DFT results

model Ru native oxide: disordered RuO2 overlayer on Ru(0001), 3.8 OH per nm², bis(ethylcyclopentadienyl)ruthenium adsorbed on a full inhibitor layer of butanethiol (bound by BuSH + OH* → C4H9S* + H2O; 3.8 per nm²), 1.57 nm² of surface per supercell; r²SCAN+rVV10 (remark: one patch of a glass that a learned potential made); smallest separation between an H atom of the molecule and an S atom of an inhibitor 2.83 Å; height of the precursor Ru atom above the topmost heavy atom of the undisturbed layer 0.2 Å; net QTAIM (Bader) charge of the adsorbed species 0.00 e